DFT results

| compound | space group | theory | remark | highest-frequency Γ mode without LO–TO splitting [1/cm] |
|---|---|---|---|---|
| Cr2O14P4Sr | P-1, no. 2 | r²SCAN+U | without LO-TO splitting | 1242 |
| AsB3O6 | C2, no. 5 | DFT (r2SCAN) | without LO-TO splitting | 1486 |